HSE06-D3(BJ)//r²SCAN+rVV10 run on Ge(111) surface with each topmost Ge atom bonded to one H atom, etch step (*Ge)SiF3 + H2O(g) → *GeH + SiF3(OH)(g) (H2O breaking the last Si-Ge back bond), 1.25 nm² slab model (remark: r2SCAN+rVV10 missed its lab check on barriers) finished: activation barrier relative to the adsorbed reactants = 1.46 eV, TS energy relative to isolated reactants = 1.29 eV, activation energy of the reverse reaction starting from the adsorbed products = 2.14 eV, effective activation energy Ea,eff (largest rise from any state to any subsequent state, desorption included) = 1.46 eV
HSE06-D3(BJ)//r²SCAN+rVV10 with a CCSD(T) cluster correction run on (2×1)-reconstructed Si(100) surface with each dimer atom capped by a single Cl, etch step (*Si)2(*SiCl)SiCl + H2O(g) + H2O(g) → (*Si)2(*SiCl)Si(OH) + HCl(g) + H2O(g) (H2O replacing Cl, with a second H2O as the proton's relay), 1.18 nm² slab model (remark: r2SCAN+rVV10 missed its lab check on barriers) finished: activation energy Ea referenced to the path's starting point = 0.38 eV
r²SCAN+rVV10 run on α-cristobalite SiO2(101) with 4.9 single silanols per nm², reaction O-H* + Ti(NEtMe)4 → O-Ti(NEtMe)3* + HNEtMe (first ligand exchange), 1.63 nm² cell (remark: this method missed its lab check on barriers; a higher saddle may lie on the way; the saddle covers only a later part of the step) finished: activation energy measured from the first image of the path = 0.19 eV, TS energy relative to isolated reactants = -1.26 eV, overall ΔE‡ including the desorption step (greatest rise from any state to any that follows it) = 0.44 eV